Computed values

## SmRu2Si2 (I4/mmm)
LDA results
remark: 4f levels left out
calculated energy band gap: 0.00 eV

## TaSi2N4(0001) surface (P63/mmc, no. 194)
r²SCAN results
E_surf: 0.06 J m⁻²

## SnGaCuS4 (I-4, no. 82)
HSE results
calculated energy band gap: 2.22 eV

## MoTe(14-50) surface (P63/m, no. 176)
LDA results
E_vac − E_F: 5.03 eV

## Pa2ThTe9 (P21/c, no. 14)
optB86b-vdW results
E_f: -0.81 eV per atom

## ordered Cs0.5Na0.5Sn0.25Si2.75As2.5P0.5 (P1, no. 1)
HSE results
calculated energy band gap: 1.78 eV

## HfNb4C3NH(10-1) surface (Cm, no. 8)
r²SCAN results
E_surf: 2.25 J m⁻²

## Co5LaSi3 (Cmcm, no. 63)
r²SCAN results
net spin moment: 0.00 μ_B/atom

## Cs2TcO3F3 (P63mc)
r²SCAN results
E_f: -2.32 eV per atom

## luzonite-type In0.25Ga0.75N
a search for surface states (r²SCAN) results
semilocal-DFT surface bandgap: 1.26 eV

## ordered MgSn0.5Si0.5P2 (I-4, no. 82)
r²SCAN+rVV10, without spin-orbit coupling, over all directions results
electron band mass: 0.51 m_e

## Zr2AsSe (P63/mmc, no. 194)
r²SCAN results
net spin moment: 0.00 μ_B/atom